{"compound": "Li2BaSrCl6", "space_group": "P4/mmm", "method": "PET-MAD-S 1.6 (machine-learned potential)", "stiffness matrix element C44 [GPa]": 21.31}